## K2SeBr6 in Fm-3m, No. 225, -1% uniaxial strain along [110]
MACE-MPA-0+D3(BJ) (machine-learned potential) results
strain-induced change in total energy: 0.214 meV/atom
σ (uniaxial, tension positive): -0.223 GPa

## ZnTe, +2.25% biaxial strain in the (001) plane, other dimensions held
bond-order (force field) results
strain-induced change in total energy: 9.867 meV/atom
half-trace of the in-plane stress tensor (compression negative): 2.368 GPa

## WZ InAs, -1.5% biaxial strain in the (0001) plane
GFN1-xTB (tight binding) results
strain-induced change in total energy: 3.397 meV/atom
half-trace of the in-plane stress tensor (compression negative): -1.298 GPa

## ordered SnS1.5Se0.5 in Imm2, No. 44, +1.5% biaxial strain in the (001) plane
DFT-PBEsol results
strain-induced change in total energy: 1.924 meV/atom
half-trace of the in-plane stress tensor (compression negative): 0.957 GPa

## SnHfSeS3, 2D form, +2% uniaxial strain along a shortest lattice vector, other dimensions held
DFT-PBEsol results
strain-induced change in total energy: 3.013 meV/atom
in-plane uniaxial stress (+ tensile, − compressive): 1.142 N/m

## cubic AlF3, -2% biaxial strain in the (001) plane
vdW-DF-cx results
strain-induced change in total energy: 10.72 meV/atom
half-trace of the in-plane stress tensor (compression negative): -7.391 GPa

## orthorhombic TiCaO3, -0.5% uniaxial strain along [001]
WC results
strain-induced change in total energy: 0.263 meV/atom
σ (uniaxial, tension positive): -1.232 GPa

## fluorite-type CoSi2 in Fm-3m, No. 225, +2% uniaxial strain along [111]
GFN1-xTB (tight binding) results
strain-induced change in total energy: 2.353 meV/atom
σ (uniaxial, tension positive): 2.638 GPa

## ordered Sn0.5Ge0.25Si0.25 in Pmm2, No. 25, +1.5% biaxial strain in the (001) plane
DFT (LDA) results
strain-induced change in total energy: 3.782 meV/atom
half-trace of the in-plane stress tensor (compression negative): 1.474 GPa

## Ta4ZrC5 in R-3m, No. 166, -1% biaxial strain in the (0001) plane
SevenNet-l3i5 (machine-learned potential) results
strain-induced change in total energy: 3.518 meV/atom
half-trace of the in-plane stress tensor (compression negative): -4.897 GPa

## stage-2 lithiated graphite (LiC12), +2.4% uniaxial strain along [1-100]
vdW-DF-C09 results
remark: doubtful: it includes the strain energy of another functional's geometry
strain-induced change in total energy: -1.179 meV/atom

## WSe2, 2D form, -0.5% biaxial strain in its plane
Stillinger-Weber (force field) results
strain-induced change in total energy: 0.761 meV/atom
average in-plane stress (tensile positive): -0.791 N/m

## HfGe2SiO8 in Pm, No. 6, +0.8% biaxial strain in the (001) plane
SevenNet-0 (machine-learned potential) results
strain-induced change in total energy: 1.363 meV/atom
half-trace of the in-plane stress tensor (compression negative): 2.728 GPa

## CdHgSeTe in Pmm2, +5.4% shear strain between [001] and [010]
revTPSS results
strain-induced change in total energy: 5.108 meV/atom
shearing stress: 0.948 GPa

## ordered PbZr0.5Ti0.5O3 in I4mm, No. 107, -1.5% biaxial strain in the (001) plane
PET-OMat-S (machine-learned potential) results
strain-induced change in total energy: 1.199 meV/atom
half-trace of the in-plane stress tensor (compression negative): -0.578 GPa

## NiPtGe2 in Pmc21, No. 26, +3.6% biaxial strain in the (001) plane
MACE-MPA-0 (machine-learned potential) results
strain-induced change in total energy: 14.79 meV/atom
half-trace of the in-plane stress tensor (compression negative): 4.001 GPa